| formula | case | method | remark | result |
|---|---|---|---|---|
| reactant complex (RC) for the ligand-exchange reaction NbCl5 + SiH(CH3)3 → NbHCl4 + SiCl(CH3)3 in the gas phase | singlet spin state | ωB97X-D3(BJ) | - | molar entropy at 298 K and 1 bar referenced to the isolated reactants -151.0 J/(mol K); length of the extra niobium-silicon bond connecting the two reaction partners 3.45 angstrom; Mayer bond order of the additional Nb–Si bond between the two reactants 0.14; Hirshfeld group charge Q of the atoms originating from the first reactant -0.12 e |
| Zn and Hf co-doped wurtzite AlN (25% and 25% of cation sites, respectively) | 0 GPa, one Al24Zn12Hf12N48 quasirandom supercell, lowest of the unconstrained ferroelectric switching paths found, 48 formula units | PBEsol | not checked against measurements | polarization switching barrier 60.4 meV per formula unit |